DFT results

amorphous Al$_2$O$_3$ with 7.2×10¹⁴ OH/cm², reaction [C2H2N3]* + Mo(CO)6 → [C2H2N3]Mo(CO)5* + CO at a full inhibitor layer of 1,2,4-triazole (bound by triazole + OH* → C2H2N3* + H2O; 2.7 per nm²), less one molecule per cell,, 1.11 nm² supercell by optB88-vdW//r2SCAN+rVV10 (remark: not checked against measurements; one patch of a glass that a learned potential made; the slab has a lower form) -> reaction energy (from the separated reactants to the adsorbed products) -0.24 eV
Si$_{0.5}$Ge$_{0.5}$(100)(2×1) with one F per dimer atom, etch step (*Si)SiF3 → *SiF + SiF2(g) (SiF2 leaving; once the site has reacted with 2 F2), initial bonded neighbors of one Si at the site: F 1.56 Å, F 1.59 Å, F 1.60 Å, Si 2.34 Å, 1.22 nm² slab cell by r2SCAN+rVV10 (remark: this method missed its lab check on desorption; one random arrangement of the alloy) -> reaction energy (to the separated products) 2.66 eV